Computed values

Compound; Symmetry; System; Theory; Remark; Result
(101) surface of α-cristobalite SiO₂ with a single-silanol density of 4.9 nm⁻²; -; "C atom (in C3H9O4Si; bonded to 2 H, O and C) of the adsorbed product of the step O-SiHMe(OEt)* + O3 → O-SiH(OEt)(OOOMe)* (earlier: SiHMe(OEt)2 binds at O-H and loses OEt as EtOH), coverage 0.61 per nm²"; r²SCAN on r²SCAN+rVV10 geometries; the product may have lower forms; "atoms-in-molecules (AIM) charge on C in the ground state 0.51 e; net Bader charge of the core-ionized carbon atom, core-hole charge included -0.56 e; change in adsorbate Bader electron population from the ground state to the core-hole state (overestimates electron transfer) 0.08"
a-InZnO (In:Zn = 2:1); -; O atom (bonded to 3 In and 1 Zn at 2.02 to 2.19 Å), defect-free, quenched sample 6; r²SCAN with semicore states; "such values missed their lab check; a learned potential made the glass; the sign means little, as η is near 1"; ¹⁷O QCC (C_Q) -1.68 MHz
amorphous InGaZnO₄ with a low mass density of 5.24 g cm⁻³; -; O atom (neighbours Ga at 1.83 Å (which has 4 O), Zn at 1.92 Å (3 O), Zn at 2.04 Å (4 O)), defect-free, quenched sample 6, 1 eV broadening, energy scale calibrated to ZnO's measured peak; r²SCAN with a full core hole; "not checked against measurements; a learned potential made the glass"; "absolute height of the 1st of 3 peaks in the oxygen K-edge absorption spectrum 1.29 Mb; X-ray absorption cross-section σ at the 2nd of 3 O K-edge peaks 0.56 Mb; O K-edge XANES intensity at the top of peak 3 of 3 (as a cross section) 0.48 Mb"
β-Ga2O3; C2/m; Ca on Ga's site next to Si on Ga's site, charge +1, spin 1/2, on the Ga site with 4 O at a mean 1.84 Å and the Ga site with 6 O at a mean 2.00 Å, about C1 symmetry, nucleus: Si with 4 O at 1.62 to 1.66 Å, part of the defect, 4.82 Å from the atom with the most spin; HSE06; -; net unpaired spin inside the atomic Voronoi polyhedron 0.000 electrons
MgZn7Se8; F-43m; Cr on Zn's site, an ordered alloy, on the 4b site with 4 Se neighbours at a mean 2.47 Å; HSE06; -; "minimum Cr–Se interatomic distance in charge state +1 2.43 Å; off-center distance of the Cr dopant, charge state +1 0.06 Å; minimum Cr–Se interatomic distance in charge state 0 2.49 Å; off-center distance of the Cr dopant, charge state 0 0.02 Å; minimum Cr–Se interatomic distance in charge state -1 2.55 Å; off-center distance of the Cr dopant, charge state -1 0.00 Å"
bare Co(0001) surface; -; "surface Co atom (bonded to 9 Co, and to Ga of the adsorbate; 0.2 Å above the adsorbate-free surface's top heavy atom; one of 3 alike) beside intact adsorbed GaEt3, coverage 1.19 per nm²"; r²SCAN on r²SCAN+rVV10 geometries; at best metastable, as a reacted form is lower; "atoms-in-molecules (AIM) charge on Co in the ground state 0.06 e; net Bader charge of the core-ionized cobalt atom, core-hole charge included -0.03 e; ground-state spin moment on the cobalt atom 1.79 Bohr magnetons; Co local magnetic moment (spin part, with core hole) 0.48 Bohr magnetons; peak-to-peak variation of the initial-state cobalt 2p3/2 shift among like atoms 0.09 eV"
monoclinic HfO2; P21/c; Ti on Hf's site next to Y on Hf's site, charge 0, spin 1/2, about C1 symmetry, nucleus: Ti with 6 O at 1.84 to 2.15 Å, part of the defect, 2.79 Å from the atom with the most spin; PBEsol on HSE06 geometries; "not checked against measurements; a lower, rearranged state exists"; CQ(⁴⁷Ti) -16.0 MHz
metallic rhodium (Rh); Fm3̄m; interstitial-substitutional C-F pair, with F replacing Rh and displaced from the ideal lattice site,, 108-site supercell, 4.62 Å apart, sharing no host neighbours, C beside 6 Rh, F beside 3 Rh; r2SCAN; -; "relaxation volume change ΔV_rel on pairing -0.5 Å³; largest displacement among the host lattice atoms 0.17 Å; QTAIM atomic charge q(C) -0.55 e; nearest C–Rh separation 2.00 Å; QTAIM atomic charge q(F) -0.69 e; nearest F–Rh separation 2.31 Å"
amorphous phase of In-Ga-Zn-O with 1:3:2 cation stoichiometry; -; "O atom (bonded to 3 Ga; 2.86 Å from the defect) at interstitial H (charge +1; as a hydroxyl; nearest metals Ga at 2.4 Å, In at 2.5 Å, In at 2.5 Å, Zn at 2.7 Å and Ga at 2.9 Å)"; r2SCAN; "such values missed their lab check; a learned potential made the glass"; "¹⁷O QCC (C_Q) 5.85 MHz; quadrupole asymmetry parameter η 0.23"
fourth intermediate in the aqueous cleavage of the Si-Si bond of SiHF2-SiH3 (a cluster model of silicon) by NH2O⁻; -; "3 further explicit waters, etchant at 1 mol/L, associative path; at this point: with the bond broken and a new group on the center"; ωB97M-V/SMD//B3LYP-D4; -; "IAO atomic charge at the Si centre 1.72 e; q_IAO(leaving Si) -0.29 e"
extra oxygen atom in an interstitial position near the SiO₂/SiC(11̄00) boundary (4H polytype); -; 0.0 Å into the 4H-SiC from interface 2, bonded to 1 C + 1 Si at charge +1, bonded to 2 Si at charge -2, Fermi level at the VBM of 4H-SiC, against O2 molecules; r2SCAN; "one site in one model; its rebonding leaves an atom further out short of a bond; its depth differs with its charge; not checked against measurements"; formation energy for a defect charge of -1 1.69 eV
protonolysis reaction W(NH₂)F₅(g) + NH₃(g) → W(NH₂)₂F₄(g) + HF(g); -; -; ωB97X-D3(BJ); -; "internuclear separation of the reacting W–F bond in the first reactant 1.84 Å; Mayer bond order of the reacting W-F bond in the first reactant 1.06; atomic charge of W in the first reactant from Hirshfeld population analysis 0.92 e; length of the hydrogen–nitrogen bond that reacts in the second reactant 1.01 Å; Mayer bond order of the reacting H-N bond in the second reactant 1.00"